Within r2SCAN, Zr(C2O4)(OH)2 (space group C2/c, monoclinic) is found to have an effective hole mass along a direction tilted 6° from the normal to the b–c plane of 1.7 mₑ, an effective hole mass parallel to b of 2.3 mₑ and an effective mass of holes at 6° to the c-axis of 20 mₑ.
LiIn(IO3)4 (space group P-1) was studied in r2SCAN+rVV10, where its shear modulus G equals 22.1 GPa, its tensile modulus equals 56.0 GPa, its Poisson ratio (ν) equals 0.27, its density equals 5.14 g/cm³, its hydrostatic bulk modulus equals 38.9 GPa and its A_U equals 2.0.
Within r2SCAN, Ru2NbHf3 (space group P4/mmm, tetragonal) is found to have a plasma frequency ω_p of 4.79 eV, an RMS Fermi velocity of 4.96 ×10⁵ m/s, an interconnect figure of merit ρλ of 11.3 ×10⁻¹⁶ Ω m², a minimum plasma energy ħω_p of 3.78 eV, a max. plasma freq. of 5.23 eV and a resistivity × MFP along the best axis of 9.37 ×10⁻¹⁶ Ω m².
Within r2SCAN, Sn4NiCoLa2 (space group Amm2, orthorhombic) is found to have a stiffness matrix element C44 of 30.8 GPa, a stiffness matrix element C55 of 50.0 GPa and a stiffness matrix element C66 of 44.1 GPa.
Within r2SCAN, V3NiIr2 (space group Cmmm) is found to have a stiffness matrix element C11 of 318 GPa, a stiffness matrix element C12 of 221 GPa, a stiffness matrix element C13 of 188 GPa, a stiffness matrix element C22 of 332 GPa, a stiffness matrix element C23 of 199 GPa and a stiffness matrix element C33 of 421 GPa.
Within r2SCAN+U, NiCuF4 (space group P21/c, monoclinic) is found to have a conduction-band effective mass of 8.90 mₑ.
Au2AcBr8 (space group I422, tetragonal) was studied in r2SCAN+rVV10, where its Fermi-level density of states g(E_F) in the presence of SOC equals 0.39 per eV per atom.
Within r2SCAN, PuMn3Na2S6 (space group C2/m, monoclinic) is found to have an effective electron mass at 18° to the ab-plane normal of 5.0 mₑ, an effective mass m_n* for electrons 18° away from the a axis of 8.5 mₑ and an electron effective mass along the b axis of 27 mₑ.
Within r2SCAN, PdAsSe (space group P213, cubic) is found to have an absorption cross section per unit volume of a small sphere in water from 400 to 700 nm of 13 μm²/μm³ and an absorption cross section per unit volume of a small sphere in water from 700 to 1350 nm of 7.1 μm²/μm³.
Pd7Ta (space group I4/mmm, tetragonal) was studied in r2SCAN, where its R(450 nm) equals 58 %, its R(550 nm) equals 63 %, its R(633 nm) equals 67 % and its R(650 nm) equals 68 %.
LaAcCuO4 (space group I4mm) was studied in r2SCAN, where its formation energy from the elements equals -2.83 eV/atom.
Mn4Sr3BaO12 (space group P-6m2, hexagonal) was studied in r2SCAN+U, where its Pugh's ductility index (B/G) equals 1.72, its v_l equals 6.55 km s⁻¹, its v_t equals 3.75 km s⁻¹, its average acoustic velocity equals 4.16 km s⁻¹, its Debye temperature equals 542 K and its κ_min equals 1.5 W m⁻¹ K⁻¹.
Within r2SCAN, ZnAgSr6 (space group I4/mmm, tetragonal) is found to have a bulk modulus B of 18 GPa.
Within r2SCAN+U, TaMoO5 (space group C2/c) is found to have a Mo local moment of 0.54 μB.
Within r2SCAN, FeZrHf (space group C2/m, monoclinic) is found to have a V_zz(Hf) of 8.12 ×10²¹ V/m², an EFG asymmetry parameter η at the Hf site of 0.42, an abs(C_Q) for Hf of 661 MHz, a highest zero-field quadrupole resonance frequency of the Hf nuclei of 139 MHz, a V_zz(Zr) of 3.20 ×10²¹ V/m² and an EFG asymmetry parameter η at the Zr site of 0.79.
Within r2SCAN, ScAg2YSe4 (space group P2/m, monoclinic) is found to have a shear modulus G of 16.1 GPa, a tensile modulus of 44.5 GPa, a Poisson ratio (ν) of 0.38, a density of 5.97 g/cm³, a hydrostatic bulk modulus of 63.2 GPa and an A_U of 4.4.
Dy2SmRb3S6 (space group C2/m, monoclinic) was studied in r2SCAN+rVV10, where its electron effective mass along the b axis equals 0.49 mₑ, its a-axis electron effective mass equals 0.49 mₑ and its effective electron mass along c* equals 0.68 mₑ.
Zn2Cd2Te3Se (space group C2, monoclinic) was studied in r2SCAN+rVV10, where its bulk modulus B equals 50 GPa.
Ti4C3Sb (space group P63/mmc, hexagonal) was studied in r2SCAN, where its colour parameter L* equals 74, its a* value equals 3, its b* (CIELAB color) equals 3 and its CIE 1976 a,b chroma equals 4.
CrRh12Zn3 (space group P4/mmm) was studied in HSE06, where its calculated bandgap energy equals 0.00 eV.
yttrium oxytelluride (Y2O2Te) (space group Fddd, orthorhombic) was studied in r2SCAN, where its Pugh's ductility index (B/G) equals 2.48, its v_l equals 5.33 km s⁻¹, its v_t equals 2.73 km s⁻¹, its average acoustic velocity equals 3.06 km s⁻¹, its Debye temperature equals 342 K and its κ_min equals 0.85 W m⁻¹ K⁻¹.
Within r2SCAN, the 193Ir Mössbauer effect in PdIr5W2 (space group Amm2, orthorhombic) is found to have an average isomer shift relative to Ir metal of 0.42 mm/s.
Within r2SCAN, Ag2Pd7La3 (space group R-3m, rhombohedral) is found to have a minimum Pd–Pd interatomic distance of 2.73 angstrom, a minimum palladium–silver bond distance d_min of 2.78 angstrom, a minimum lanthanum–palladium bond distance d_min of 3.10 angstrom and a minimum lanthanum–silver bond distance d_min of 3.18 angstrom.
Within r2SCAN+rVV10, La2MnSnSe5 (space group Cmc21) is found to have a ⟨q_Bader⟩(La) of 1.84 e, a ⟨q_Bader⟩(Mn) of 1.04 e, a ⟨q_Bader⟩(Sn) of 0.90 e and a ⟨q_Bader⟩(Se) of -1.13 e.